Simulation summary

Task: estimate the DFT-r2SCAN result for an O atom (bonded to 3 In and 1 Ga; 2.88 Å from the defect) at an O vacancy (charge +2; the missing O was bonded to 1 In, 1 Ga and 1 Zn; nearest metals In at 1.9 Å, Zn at 2.0 Å, Ga at 2.5 Å, Ga at 3.1 Å and Ga at 3.3 Å) in melt-quenched amorphous InGaZnO4 (quench rate 270 K/ps) (remark: not checked against measurements; a learned potential made the glass; without the cell's charged background, about 0.2 eV higher per unit of positive charge; with the core hole its sign may differ).
Answer: O 1s BE shift (initial state only) vs. mean O BE of the defect-free film 0.36 eV and change in the atom's initial-state O 1s binding energy on introducing the defect 0.40 eV

Task: estimate the transition-state theory on ωB97M-V//PBE0-D3(BJ) result for the gas-phase reaction Zn(OMe)2 + H2S → Zn(OMe)(SH) + MeOH (remark: not checked against measurements; the reactants first form a complex; the barrier from the reactants' complex may be much higher).
Answer: log10(k′/s⁻¹), with k′ the pseudo-first-order rate constant at 100 Pa co-reactant and 200 °C 4.6, log10(k′/s⁻¹), with k′ the pseudo-first-order rate constant at 100 Pa co-reactant and 300 °C 4.3 and log10(k′/s⁻¹), with k′ the pseudo-first-order rate constant at 100 Pa co-reactant and 400 °C 4.1

Q: What does DFT-r2SCAN give for Ir(P) Σ11 (113)/[1-10] symmetric tilt grain boundary, fcc Ir host with P at the boundary (1 solute atom per 0.86 nm²) (remark: only its sign was checked against measurements)?
A: The change in ideal work of separation per segregant atom, Rice-Wang thermodynamic model, segregant at its most favourable site on either fracture surface (negative if embrittling) is -3.03 eV and the change in the Griffith work of interfacial separation due to the solute (most stable site on either fracture surface) is -0.57 J m⁻².

Task: estimate the r²SCAN with HSE06 band edges result for a substitutional K dopant (KSi) in diamond cubic Si (under the most favourable growth conditions for the dopant, Δμ_K = -0.28 eV and Δμ_Si = 0 eV relative to the elemental phases) (remark: not converged with the cell's size; not checked against measurements).
Answer: charge-state +1 formation energy (EF at the VB maximum) 4.43 eV, charge-state 0 formation energy (EF at the VB maximum) 5.00 eV, charge-state -1 formation energy (EF at the VB maximum) 5.96 eV, charge-state -2 formation energy (EF at the VB maximum) 7.47 eV, charge-state -3 formation energy (EF at the VB maximum) 9.19 eV and E_form (EF at midgap) 5.00 eV

Task: estimate the r²SCAN + Boltzmann transport with a constant mean free path result for ZrAl3-type Pd3Tl (space group I4/mmm, No. 139) (cell and coordinates from the r²SCAN meta-GGA) (remark: this method missed its lab check).
Answer: low-field Hall coefficient R0 for H ∥ a at T = 295 K 21.6 ×10⁻¹⁰ m³/C, low-field ordinary Hall coeff. (295 K, B ∥ c, n-type negative) -0.250 ×10⁻¹⁰ m³/C and ordinary ⟨RH⟩ (295 K, B → 0, orientation average) 14.3 ×10⁻¹⁰ m³/C

Q: What does r²SCAN on HSE06 geometries give for a vacancy of N next to a vacancy of Si in beta-Si3N4 (space group P63/m) (charge +1, spin 1, on the N site with 3 Si at a mean 1.73 Å, about C1 symmetry, nucleus: Si with 4 N at 1.70 to 1.75 Å, 1.7 Å from the atom with the most spin)?
A: The spin density integrated over the atom's Voronoi cell is -0.003 electrons.

Task: estimate the ωB97M-V//ωB97X-D3(BJ) result for the gas-phase dissociative electron attachment e⁻ + BMe(AsH3) → B(AsH3) + CH3⁻ (remark: not checked against measurements; a ground state's spin is unsure).
Answer: thermochemical threshold at 0 K 3.83 eV

Task: estimate the ωB97M-V//r²SCAN+rVV10 with a CCSD(T) cluster correction result for the reaction O-SiMe3* + AlCl3 → O-AlCl2* + SiMe3Cl (inhibitor's displacement; following O-H* + SiMe3(NMe2) → O-SiMe3* + HNMe2; the grafted Si is bonded to one O of the surface) on α-cristobalite SiO2(101) with 4.9 single Si-OH groups per nm² (periodic surface cell, 1.63 nm²) (remark: not checked against measurements; other bonds change too).
Answer: reaction energy ΔE, separated reactants → separated products -0.81 eV, E(adsorbed products) − E(separated reactants), before desorption -1.40 eV and E_des of the gaseous product 0.59 eV

Task: estimate the HSE06 on r²SCAN geometries result for a Ga atom (bonded to 5 O at 1.86 to 2.20 Å) in amorphous Ga-Zn-O with Ga:Zn = 2:1 (pristine, quenched model 1) (remark: such values missed their lab check; a learned potential made the glass).
Answer: C_Q(⁷¹Ga) -24.5 MHz

Q: What does r²SCAN with a full core hole give for an O atom (neighbours Ga at 1.92 Å (which has 5 O), In at 2.15 Å (6 O), In at 2.22 Å (6 O), In at 2.28 Å (6 O)) in amorphous In-Ga-O with In:Ga = 1:1 (melt-quench model no. 1, without defects, 1 eV smearing, energy calibration from the experimental ZnO peak position) (remark: such values missed their lab check; a learned potential made the glass)?
A: The oxygen K-edge XAS onset (0.25 Mb cross-section threshold) is 531.79 eV, the centroid energy of the O K-edge absorption spectrum between 528 and 548 eV is 538.52 eV, the 1st peak energy in O K-XANES (of 3 peaks) is 533.7 eV, the O K-edge photoabsorption peak location (no. 2 of 3) is 536.2 eV and the photon energy at the 3rd of 3 O K-edge absorption maxima is 539.7 eV.

Q: What does RPBE//rev-vdW-DF2 give for the reaction Ru(C6H6)(tmm)* → Ru(CH2C(CH)CH2)(C6H6)* + H* on Ru(0001) precovered with 12.6 O per nm² (1.59 nm² cell, tmm: trimethylenemethane) (remark: includes a transfer of charge that depends on the cell, and is probably overstated; the barrier may be too low, as DFT didn't follow the whole path; the top lies below the separated reactants or products)?
A: The forward barrier Ea,fwd, referenced to the adsorbed reactant is 2.15 eV.

Task: estimate the DFT-r2SCAN result for S on the Ti site at the (113) twin boundary in C54 TiSi2 (substituting on the most compressed Ti site, one solute atom per 0.72 nm², with a the shortest axis and c the longest) (remark: not checked against measurements; the solute relaxes over 1 Å off that site).
Answer: energy of the segregated solute minus that of the solute on a substitutional site in bulk TiSi2 -0.54 eV

Q: What does transition-state theory on HSE06-D3(BJ)//r²SCAN+rVV10 give for the reaction SiHCl3(g) → SiHCl2* + Cl* (dissociative adsorption; the two halves go to the two atoms of one dimer) at whichever two nearby dimer atoms give the lowest path (bare Ge and bare Ge) on clean strained Ge(001)-(2×1), ε∥ = −3.0% (periodic surface cell, 2.41 nm²) (remark: r2SCAN+rVV10 missed its lab check on barriers)?
A: The log10(rate/s⁻¹) per free site from the gas at 1 Torr, 300 °C is 1.5, the log10(rate/s⁻¹) per free site from the gas at 1 Torr, 400 °C is 1.4, the log10(rate/s⁻¹) per free site from the gas at 1 Torr, 500 °C is 1.4, the base-10 logarithm of the rate constant (s⁻¹) at 300 °C, with the adsorbed state as the initial state is 8.2, the base-10 logarithm of the rate constant (s⁻¹) at 400 °C, with the adsorbed state as the initial state is 8.7 and the base-10 logarithm of the rate constant (s⁻¹) at 500 °C, with the adsorbed state as the initial state is 9.1.

Q: What does optB88-vdW//rev-vdW-DF2 give for the reaction cyclo[CH(SiH3)CHCHCHCH]* → cyclo[CH(SiH2)CHCHCHCH]* + H* on Si-terminated TiSi(210) (axes b < c < a) (remark: not checked against measurements)?
A: The reaction energy with each species adsorbed separately is 0.01 eV.

Task: estimate the scalar-relativistic r²SCAN result for a pair of neutral Br and Zr atoms in vacuum (screened-to-unscreened ratio of the internuclear potential, for the lowest state found) (remark: not checked against measurements; r2SCAN's free Zr atom has a configuration that isn't the lowest in CCSD(T)).
Answer: screening function φ(1.6 Å) 0.00105, screening function φ(1.8 Å) 0.000270, screening function φ(2 Å) -0.000166 and screening function φ(2.2 Å) -0.000392

Q: What does DFT-HSE06 give for the As interstitial (As_i) in zinc-blende AlP (space group F-43m, No. 216) (remark: a lower state may be missing; this method missed its lab check)?
A: The minimum stable charge state is -1 e.

Task: estimate the DFT-r2SCAN result for an O atom (bonded to 1 Ga and 3 Zn; 2.92 Å from the defect) at interstitial H (charge -1; as H on metal; nearest metals Zn at 1.6 Å, Zn at 1.6 Å, Zn at 2.6 Å, Zn at 2.8 Å and Zn at 3.5 Å) in amorphous Ga-Zn oxide (Ga:Zn = 1:2) (remark: such values missed their lab check; a learned potential made the glass; usually not the lowest form at this charge; includes a lasting rearrangement of the glass; the sign means little, as η is near 1).
Answer: ¹⁷O quadrupolar coupling constant C_Q -2.73 MHz and ηQ 1

Q: What does B2GP-PLYP-D3(BJ)//ωB97X-D3(BJ) give for gaseous H2O2 (name: hydrogen peroxide)?
A: The vertical ionization potential is 11.47 eV and the adiabatic ionization energy (AIE) is 10.47 eV.

Q: What does a mean-field microkinetic model on optB88-vdW//rev-vdW-DF2 (worse than guessing on published processes) give for the Al3Ta film grown by thermal ALD from sequential Ta(CH3)3Cl2 and Al(C2H5)3 exposures, in that order, on Al-terminated Al3Ta(110) (doses: 10 Pa for 2 s then 100 Pa for 10 s, with 5 s purges) (remark: this model missed its lab check; growth from the precursor alone may be false; the model has no sink for the precursor's carbon, so any that stays limits growth; saturation is unsure, as dense layers rebuild the surface; no growth of Al3Ta, with solid TaC favoured; that may be false, as this functional puts deposition too far uphill; not yet steady)?
A: The net growth per cycle of aluminum at a deposition temperature of 100 °C is -0.024 atoms/nm² and the net growth per cycle of tantalum at a deposition temperature of 100 °C is 0.049 atoms/nm².

Task: estimate the DFT-PBEsol result for anatase TiO2 with 1 Lu for Ti and 1 F for O in 8 formula units (lowest arrangement found, stress-free, space group Cmm2, the ideal anatase cell's axes a ≤ b) (remark: not checked against measurements).
Answer: a-axis length 3.777 Å, b 3.819 Å, lattice parameter c 9.895 Å and volume per formula unit 35.69 Å3

Task: estimate the transition-state theory on rev-vdW-DF2//r²SCAN+rVV10 result for the reaction OH* + triazole → C2H2N3* + H2O (triazole = 1,2,4-triazole) on a-Al2O3 (7.2 OH/nm²) (in-plane cell area 1.11 nm², pressure of the gas 10 Pa) (remark: this method missed its lab check on sticking probabilities; a lower path may exist; includes a surface proton's move; one patch of a glass that a learned potential made; other bonds change too; the slab has a lower form).
Answer: log10 of the site-normalised net rate (s⁻¹) at 150 °C, parallel reactions not considered -4.1, log10 of the site-normalised net rate (s⁻¹) at 250 °C, parallel reactions not considered -0.9, log10 of the site-normalised net rate (s⁻¹) at 350 °C, parallel reactions not considered -0.6 and log10 of the site-normalised net rate (s⁻¹) at 450 °C, parallel reactions not considered -0.6

Task: estimate the harmonic transition-state theory on r²SCAN+rVV10//rev-vdW-DF2 result for SiHOCH(CH2N(CH3)2)(CH3)_ad → SiOCH(CH2N(CH3)2)(CH3)_ad + H_ad on NiSi2(111) (Si termination) (remark: the same calculation in rev-vdW-DF2 missed its lab check on barriers).
Answer: log₁₀ of the forward rate constant kf (s⁻¹) at 200 °C 10.6, log₁₀ of the forward rate constant kf (s⁻¹) at 300 °C 11.1, log₁₀ of the forward rate constant kf (s⁻¹) at 400 °C 11.4 and log10 kb (s⁻¹ per site, unit coverages) at 300 °C 10.0

Task: estimate the rev-vdW-DF2 result for TiHI3* → TiI3* + H* on the Al-terminated Al3Ti(110) surface (remark: this method puts whole depositions too far uphill).
Answer: reaction energy with each species adsorbed separately 0.27 eV

Task: estimate the DFT-PBEsol result for SnS-structured monolayer SnSe (relaxed from an initially polar configuration at a biaxial strain of +1%) (remark: not checked against measurements).
Answer: valence band maximum with respect to the top-surface vacuum level -4.304 eV and E_CBM − E_vac (top side) -3.568 eV